Computed values

compound & case & method & VIE [eV] \\
\hline
gaseous GeH4 & name: germane & PBE0-D3(BJ)//ωB97X-D3(BJ) & 12.10 \\